{"compound": "reaction cyclo[CH2CH2CH2CH2CH2CH2]* → cyclo[CH2CH2CH2CH2CH2CH]* + H* on Mo/N-terminated β-Mo2N(001)", "method": "optB88-vdW//rev-vdW-DF2", "remark": "not checked against measurements", "reaction energy for separately adsorbed reactants and products [eV]": -0.04}
{"compound": "clean tungsten (110) surface", "system": "reaction [C4H10O3P]H* + Hf(NMe2)4 → [C4H10O3P]Hf(NMe2)3* + HNMe2 (Hf(NMe2)4 = tetrakis(dimethylamido)hafnium) at a full inhibitor layer of butylphosphonic acid (bound by BuPO3H2 → PC4H10O3* + ½ H2; 5.4 per nm²), less one molecule per cell,, slab cell with a surface area of 1.48 nm²", "method": "r2SCAN+rVV10", "remark": "not checked against measurements; a chelated product may be lower; a product has no bond to the surface, and might desorb; the reference layer relaxed to a lower form", "energy change of reaction from isolated reactants to adsorbed products [eV]": 0.49}